Simulation summary

Crystal	Case	Method	Remark	Result
a-InGaZnO4 model prepared by cooling at 3 K/ps	O vacancy (charge +1; the missing O was bonded to 1 In, 1 Ga and 1 Zn; nearest metals In at 2.0 Å, Zn at 2.0 Å, Ga at 2.6 Å, Ga at 3.2 Å and In at 3.8 Å)	DFT-HSE06	not checked against measurements; a learned potential made the glass; it may ionize in a larger cell	energy with respect to the mean of the two adjacent charge states (positive means this state is never stable) 0.84 eV
dehydrated amorphous SiO2 with strained, exposed Si sites and 1.4 free OH/nm²	F atom (bonded to Si of the surface; 0.6 Å below the adsorbate-free surface's top heavy atom) of reacted F2 (split into 2 × F (on Si)), coverage 0.69 per nm²	PBEsol ΔSCF on r2SCAN+rVV10 geometries	its lab check passed, but had no case like this; one small patch, and a learned potential made the glass; the surface is metastable, as it has a lower form; other products may be lower	F 1s XPS binding energy referred to the vacuum level of the surface before adsorption and calibrated to a single measured peak 692.75 eV